DFT results

Q: What does HSE06 ΔSCF on r2SCAN geometries give for a Ga atom (neighbours O at 1.79, 1.82, 1.85 and 1.95 Å; nearest metal Zn at 3.12 Å) in a-InGaZnO₄ at a low density of 4.75 g/cm³ (quenched sample no. 4, free of defects) (remark: not checked against measurements; a learned potential made the glass)?
A: The Ga 2p core-level shift (CLS) from the mean Ga binding energy in the pristine film is 0.25 eV.

Task: estimate the LAK ΔSCF on r2SCAN geometries result for a Ga atom (neighbours O at 1.86, 1.88 and 1.90 Å; H at 1.56 Å; nearest metal Ga at 2.90 Å; 1.56 Å from the defect) at an O vacancy holding two H (charge 0; as two H on metals; the missing O was bonded to 3 Ga; nearest metals Ga at 1.7 Å, Ga at 1.9 Å, Ga at 2.1 Å, Ga at 2.9 Å and Ga at 3.2 Å) in amorphous Ga2O3 (remark: not checked against measurements; a learned potential made the glass).
Answer: Ga 2p core-level shift (CLS) from the mean Ga binding energy in the pristine film 0.44 eV